First-principles data

Calculations on Al4PNS3 [P-6m2] with DFT (PBE) yield a computed band gap of 0.00 eV.